Simulation summary

Within r2SCAN+rVV10, potassium-doped Hf₀.₅Zr₀.₅O₂ in the polar Pca2_1 phase, K on 6.25% of cation sites with compensating V_O on 4.69% of O sites (unstressed, one Hf₁₅Zr₁₅K₂O₆₁ SQS, uniform polarization inversion, polar → tetragonal → reversed polar) (remark: not checked against measurements; a more distorted form of the stress-free polar phase is lower; the tetragonal structure is distorted; the reversed state isn't stable) is found to have a barrier to reach the tetragonal phase of 28.7 meV per formula unit.